Simulation summary

Within ωB97X-D3(BJ), the gas-phase oxidative addition CoH(PF3)3 + NH3 → CoH2(NH2)(PF3)3 is found to have a Hirshfeld charge of Co in the first reactant of -0.18 e, a r(N-H) for the reacting bond of reactant 2 of 1.01 Å, a MBO of the reacting N–H bond in reactant 2 of 1.00 and a q(N) (Hirshfeld, second reactant) of -0.33 e.